DFT results

formula	symmetry	case	theory	energy above the competing phase assemblage at the GGA-PBEsol level [meV per atom]
Fe5Co4Al	P4/mmm	compare: mixture	PBEsol against the same mixture relaxed again	59